According to HSE06+SOC, holes in CsAgBr2 in Cmcm has a Seebeck coefficient at 600 K (doping 1e+18 per cm³) of 717 μV/K, a Seebeck coefficient at 600 K (doping 1e+19 per cm³) of 519 μV/K, a Seebeck coefficient at 600 K (doping 1e+20 per cm³) of 320 μV/K and a Seebeck coefficient at 600 K (doping 1e+21 per cm³) of 124 μV/K.
At the HSE06+SOC level, electron carriers in TiGaSbO<sub>6</sub> in P4<sub>2</sub>nm, tetragonal shows a highest power factor over relaxation time (with a coefficient of at least 100 microvolt per K, 600 K) of 15 ×10¹⁰ W/(m K² s).